Computed values

sinoite (Si2N2O), neutral O vacancy defect (Vac_{O}), 30-atom host supercell
functional: r2SCAN meta-GGA
average outward displacement of the defect's nearest neighbors: -0.242 Å
maximum host-atom displacement Δr_max: 0.255 Å

Hf2CN(110) surface in P4/mmm, 6.8 Å thick film
functional: DFT (PBEsol)
surface formation energy: 1.80 J/m^2

ordered Ge0.25Si0.75O2 in C2/m, neutral Si vacancy defect (Vac_{Si}) (site 2 of 2), 36-atom host supercell
functional: DFT-LDA
average outward displacement of the defect's nearest neighbors: 0.100 Å
maximum host-atom displacement Δr_max: 0.139 Å

Fe2P-type Pd2Si(10-10) surface, 16.8 Å thick film
functional: DFT (PBEsol)
surface formation energy: 1.72 J/m^2

ordered ZnSe0.25S0.75 in P-43m
functional: HSE06 hybrid DFT
calculated E_gap: 3.11 eV

RuPt in P4/mmm, Pd replacing Pt (Pd_{Pt}), -1.6% equibiaxial strain parallel to (001), Pd doping level 12.5%
functional: LDA (VWN)
DOS within ~0.4 eV of EF: 1.285 states/eV per atom

CsRbScTlCl6 in F-43m
functional: PET-OMat-S+D3(BJ) (machine-learned potential)
highest Γ-point phonon frequency of the simulation cell: 293.4 cm^-1

Ni(111) surface in Fm-3m, 6.0 Å thick film
functional: DFT (PBEsol)
net magnetization: 0.70 μ_B/atom

W3GeSi5 in Fmm2
functional: DFT (PBEsol)
E_f: -0.36 eV per atom

WMoSe3Te in P3m1, Fe replacing W (Fe_{W}), 1 in every 4 substituted
functional: optB88-vdW
remark: doubtful: it includes the strain energy of another functional's geometry
substitution energy E_sub: 1.30 eV

ordered Hf0.5Ti0.5Si2 in Amm2, Ga replacing Si (Ga_{Si}) (site 3 of 4), 25% Ga doping
functional: DFT (PBE)
lattice constant a: 3.652 Å
lattice parameter b: 3.667 Å
average nearest-neighbor distance at the 8-coordinate dopant site: 2.697 Å
per-atom volume change ΔV/V0: 2.468 %

BiSbOS2, sheet
functional: DFT (PBEsol)
E_f: -0.58 eV per atom

Co2PtNiAl4(110) surface in P4/mmm, 9.9 Å thick film
functional: DFT (PBEsol)
work function Φ: 4.96 eV

ordered Si0.5Ge0.5 in Cmc21
functional: PET-MAD-S 1.6 (machine-learned potential)
atomic volume: 21.4 Å3/atom

SnGeO4 in P-421m
functional: r2SCAN meta-GGA
E_f: -1.84 eV per atom

α-AlF3, neutral F vacancy defect (Vac_{F}), 32-atom host supercell, F-rich regime
functional: DFT (PBEsol)
formation energy E_f: 6.84 eV